Li2TaNbO6 (R3) by DFT-r2SCAN -> me* (DOS) 6.9 m_e, 300 K effective density of conduction-band states NC 4.6e+20 per cm³, energy difference between the first and second conduction bands 0.00 eV, effective mass of holes 3.2 m_e, DOS effective mass m*_DOS (holes) 4.6 m_e, effective valence band density of states (300 K) 2.5e+20 per cm³
C34H30N4S2 (P-1) by r2SCAN+rVV10 -> me* (DOS) 3.1 m_e, 300 K effective density of conduction-band states NC 1.3e+20 per cm³, energy difference between the first and second conduction bands 0.97 eV, effective mass of holes 5.5 m_e, DOS effective mass m*_DOS (holes) 6.1 m_e, effective valence band density of states (300 K) 3.8e+20 per cm³
VZrO4F (C2/m) by DFT-r2SCAN -> me* (DOS) 1.9 m_e, 300 K effective density of conduction-band states NC 6.5e+19 per cm³, energy difference between the first and second conduction bands 0.26 eV, effective mass of holes 7.5 m_e, DOS effective mass m*_DOS (holes) 12 m_e, effective valence band density of states (300 K) 1.1e+21 per cm³
HfSnGe2O7 (C2) by DFT-r2SCAN -> me* (DOS) 2.2 m_e, 300 K effective density of conduction-band states NC 8.4e+19 per cm³, energy difference between the first and second conduction bands 0.79 eV, effective mass of holes 2.5 m_e, DOS effective mass m*_DOS (holes) 5.2 m_e, effective valence band density of states (300 K) 3e+20 per cm³
CaNa2SbH (P4/mmm) by DFT-r2SCAN -> me* (DOS) 0.80 m_e, 300 K effective density of conduction-band states NC 1.8e+19 per cm³, energy difference between the first and second conduction bands 0.00 eV, effective mass of holes 0.41 m_e, DOS effective mass m*_DOS (holes) 1.0 m_e, effective valence band density of states (300 K) 2.6e+19 per cm³
Pu5Cr2S12 (C2/m) by DFT-r2SCAN -> me* (DOS) 12 m_e, 300 K effective density of conduction-band states NC 1e+21 per cm³, energy separation to the next conduction band of the same spin 0.00 eV, absolute energy difference between the majority- and minority-spin conduction band edges 1.31 eV, effective mass of holes 15 m_e, DOS effective mass m*_DOS (holes) 8.1 m_e
Mg2SiTe4 (Pnma) by r2SCAN+rVV10 -> me* (DOS) 1.0 m_e, 300 K effective density of conduction-band states NC 2.6e+19 per cm³, energy difference between the first and second conduction bands 0.34 eV, effective mass of holes 0.74 m_e, DOS effective mass m*_DOS (holes) 0.74 m_e, effective valence band density of states (300 K) 1.6e+19 per cm³
Ac2ONF (P3m1) by DFT-r2SCAN -> me* (DOS) 0.35 m_e, 300 K effective density of conduction-band states NC 5.1e+18 per cm³, energy difference between the first and second conduction bands 1.56 eV, effective mass of holes 2.8 m_e, DOS effective mass m*_DOS (holes) 4.9 m_e, effective valence band density of states (300 K) 2.7e+20 per cm³
InSr3P3 (Cmce) by r2SCAN+rVV10 -> me* (DOS) 0.55 m_e, 300 K effective density of conduction-band states NC 1e+19 per cm³, energy difference between the first and second conduction bands 0.48 eV, effective mass of holes 0.81 m_e, DOS effective mass m*_DOS (holes) 0.98 m_e, effective valence band density of states (300 K) 2.4e+19 per cm³
C6H6N6S (P2_1/c) by r2SCAN+rVV10 -> me* (DOS) 5.9 m_e, 300 K effective density of conduction-band states NC 3.6e+20 per cm³, energy difference between the first and second conduction bands 0.00 eV, effective mass of holes 18 m_e, DOS effective mass m*_DOS (holes) 17 m_e, effective valence band density of states (300 K) 1.7e+21 per cm³
FrBrF4 (Immm) by DFT-r2SCAN -> me* (DOS) 3.8 m_e, 300 K effective density of conduction-band states NC 1.9e+20 per cm³, energy difference between the first and second conduction bands 0.02 eV, effective mass of holes 4.7 m_e, DOS effective mass m*_DOS (holes) 5.7 m_e, effective valence band density of states (300 K) 3.4e+20 per cm³
CuNd2CsSe4 (Cmcm) by r2SCAN+rVV10 -> me* (DOS) 0.75 m_e, 300 K effective density of conduction-band states NC 1.6e+19 per cm³, energy difference between the first and second conduction bands 0.00 eV, effective mass of holes 1.3 m_e, DOS effective mass m*_DOS (holes) 1.4 m_e, effective valence band density of states (300 K) 4.2e+19 per cm³